1. initially clean Al(100) surface with Cl at a coverage of 12.6 × 10¹⁴ cm⁻², recoil ejection of AlCl from the surface, kick along the outward normal to the group fragment of 1 Al and 1 Cl as a whole with ligands that it shared with its neighbours, which has 4 Al-Al and 1 Cl-Al bonds to the surface and whose Al lies 3.74 Å below the highest atom, 1.27 nm² cell at 0 K, one trajectory after a recoil of 5.922 eV: r2SCAN molecular dynamics gain in potential energy (at 113.7 fs) 2.78 eV, gain in potential energy (at 135.8 fs) 3.00 eV, gain in potential energy (at 161.96 fs) 3.20 eV, gain in potential energy (at 200.39 fs) 4.05 eV, gain in potential energy (at 247.09 fs) 4.04 eV